formula; system; functional; remark; result
Si dangling-bond defect backed by Ge, O and Si, one each, near the interface of HfO2/SiO2 on Si0.75Ge0.25(001) strained to Si; 0.6 Å into the Si0.75Ge0.25 from interface 1, the upper (001) face of Si0.75Ge0.25 against SiO2, total charge +1, reaction: Si-H → bare Si + H on a nearby anion; HISS; "one path at one site in one model; the same calculation in HSE06 missed its lab check"; backward barrier 0.15 eV
Mo(CO)6 adsorbed on a free monolayer of WS2; coverage 0.72 per nm², intact; HSE06-D3//r2SCAN+rVV10; not checked against measurements; energy of adsorption, negative when adsorption is favorable -0.61 eV